{"compound": "GaAl2Sb3", "space_group": "P2", "system": "Zn substituting for Ga, 1 in 4", "method": "r2SCAN+rVV10+SOC", "remark": "doubtful: it includes the strain energy of another functional's geometry", "substitutional energy [eV]": 0.53}
{"compound": "full-Heusler Co2FeGe", "system": "zinc-on-iron substitution (ZnFe), 1 in 8", "method": "DFT (LDA)", "remark": "doubtful: it includes the strain energy of another functional's geometry", "substitutional energy [eV]": -0.60}
{"compound": "ordered In0.75Ga0.25Se", "space_group": "P3m1", "system": "mercury-on-gallium substitution (HgGa), 1 in 4", "method": "r2SCAN+D3(BJ)", "substitutional energy [eV]": 1.11}
{"compound": "AlGa5As5Sb", "space_group": "Cm", "system": "bismuth-on-antimony substitution (BiSb), 1 in 4", "method": "DFT (r2SCAN)", "substitutional energy [eV]": 0.64}
{"compound": "LaCa3Sr2Te6", "space_group": "C2/m", "system": "barium-on-strontium substitution (BaSr), 1 in 6", "method": "vdW-DF2", "remark": "doubtful: it includes the strain energy of another functional's geometry", "substitutional energy [eV]": -0.03}
{"compound": "L12 Pt3Mn", "space_group": "Pm-3m", "system": "bismuth-on-manganese substitution (BiMn), 1 in 8", "method": "rMS-RPBEl", "remark": "doubtful: it includes the strain energy of another functional's geometry", "substitutional energy [eV]": 2.33}
{"compound": "barium iridate", "space_group": "C2/c", "system": "potassium-on-barium substitution (KBa) (10-fold site), 1 in 6", "method": "vdW-DF2", "remark": "doubtful: it includes the strain energy of another functional's geometry", "substitutional energy [eV]": 3.03}
{"compound": "PdPt2Sb2", "space_group": "R-3m", "system": "Ga substituting for Sb, 1 in 14", "method": "DFT (r2SCAN)", "remark": "doubtful", "substitutional energy [eV]": -0.01}
{"compound": "IrSn", "space_group": "P-3m1", "system": "Cd substituting for Ir, 1 in 18", "method": "MS-PBEl", "remark": "doubtful: it includes the strain energy of another functional's geometry", "substitutional energy [eV]": 0.39}
{"compound": "AgNCO", "space_group": "R-3", "system": "cobalt-on-silver substitution (CoAg), 1 in 6", "method": "r2SCAN+rVV10", "substitutional energy [eV]": 0.07}
{"compound": "tribarium silicate", "space_group": "I4/mcm", "system": "scandium-on-barium substitution (ScBa) (10-fold site), 1 in 12", "method": "r2SCAN+D3(BJ)-ATM", "remark": "doubtful: it includes the strain energy of another functional's geometry", "substitutional energy [eV]": 1.85}
{"compound": "BaMg2SbBi", "space_group": "P3m1", "system": "phosphorus-on-antimony substitution (PSb), 1 in 9", "method": "hybrid DFT (HSE06)", "substitutional energy [eV]": -0.01}